Simulation summary

clean (111) surface of iridium, surface Ir atom (bonded to 9 Ir, and to N of the adsorbate; 0.1 Å above the adsorbate-free surface's top heavy atom) beside intact adsorbed NH3, surface coverage 0.98 nm⁻² / PBEsol ΔSCF on r²SCAN+rVV10 geometries / iridium 4f7/2 electron binding energy below the Fermi level after calibration against a single experimental peak 60.73 eV / XPS chemical shift of Ir 4f7/2 from the substrate component -0.08 eV